Computed values

monoclinic Ta2Nb2As4SbP3 (Cm) by DFT-PBEsol -> energy of mixing from TaNbAs2P2 and TaNbAs2Sb2 in the Cm structure 15.21 meV/atom